DFT results

Calculations on rhombohedral ordered AlP$_{0.5}$Sb$_{0.5}$ (space group R-3m, rhombohedral) with DFT-PBEsol yield a Fermi-level density of states of 0.367 states/eV per atom.
Calculations on tetragonal NaSr$_{2}$SiI (space group P4mm, tetragonal) ([001] axis strained uniaxially by +2%) with DFT-PBEsol yield a strain energy per atom of 1.079 meV per atom and a stress along the uniaxial loading direction (positive for tension) of 0.463 GPa.
With DFT-PBEsol, we obtain for cubic aluminum nitride (space group Fm-3m, cubic) (+1.2% [001]/[110] shear strain) (remark: doubtful: differences from other cells or methods may come from unequal k-meshes, smearings or other settings) a lowest zone-center optical phonon frequency (negative if imaginary) of 464.6 1/cm.
Calculations on tetragonal SrHg$_{2}$Si$_{2}$ (space group I4/mmm, tetragonal) with PET-OMat-S (machine-learned potential) yield a formation energy per atom of -0.16 eV per atom.
Calculations on B1 lead sulfide (+3.6% [001]/[110] shear strain) with PET-MAD-S 1.6 (machine-learned potential) yield a lowest zone-center optical phonon frequency (negative if imaginary) of 62.66 1/cm.
With rev-vdW-DF2, we obtain for trigonal Ge$_{2}$SbGaTe$_{5}$ (space group P3m1, trigonal) (-0.75% isotropic strain within the (0001) plane) a volume of 28.1 Å³ per atom.
Calculations on elpasolite cesium sodium yttrium fluoride (space group Fm-3m, cubic) with DFT-PBE yield a K$_{0}$ of 31 GPa.
Calculations on orthorhombic ordered W$_{0.5}$Mo$_{0.5}$Se$_{2}$ (space group Pmmn, orthorhombic) with PBE+D3(BJ) yield a maximum distance from Mo to its first-shell neighbors of 2.534 Å.
With MACE-MPA-0 (machine-learned potential), we obtain for trigonal YAlBN$_{3}$ (space group P3m1, trigonal) a lowest zone-center optical phonon frequency (negative if imaginary) of -68.62 1/cm.
Calculations on monoclinic YInAl$_{2}$N$_{4}$ (space group Cm, monoclinic) with vdW-DF2 yield an electron effective mass m* of 0.22 m_e.
With PET-MAD-S 1.6 (machine-learned potential), we obtain for Sn3CSi (space group R3m) (remark: without LO-TO splitting) a maximum zone-center phonon frequency (no LO-TO splitting) of 750 1/cm.
With GFN1-xTB (tight binding), we obtain for hexagonal AlB$_{5}$N$_{3}$P$_{3}$ (space group P-6m2, hexagonal) (remark: doubtful: it relaxed to a cell whose proportions differ from the given one's by over 8%) a volume of 12.3 Å³ per atom.